Simulation summary

Crystal, System, Theory, Remark, Result
α-cristobalite SiO2(101) surface with 4.9 single silanol groups per nm², "band of the O-H stretch of weakly hydrogen-bonded OH bonded to Si (2 modes per cell) at the reacting site before the step O-SiMe3* + [AlMe2(OiPr)]2 → O-Al2Me3(OiPr)2* + SiMe4 (earlier: SiMe3(NMe2) binds at O-H and loses NMe2 as HNMe2), cell area 1.6 nm²", r²SCAN+rVV10, such values missed their lab check in r2SCAN+rVV10, harmonic wavenumber (intensity-weighted mean) 3749 cm-1; harmonic wavenumber with D in place of H 2731 cm-1
otherwise H-passivated (110) surface of Si, "band of the antisymmetric Si-Cl stretch of Cl bonded to Si (one mode per cell) at the reacting site after the step SiHCl3(g) → SiHCl2* + Cl* (at two bonded surface atoms (bare Ge and bare Ge)), cell area 1.3 nm²", r²SCAN+rVV10, the product may have lower forms, harmonic wavenumber 567 cm-1; harmonic wavenumber with D in place of H 551 cm-1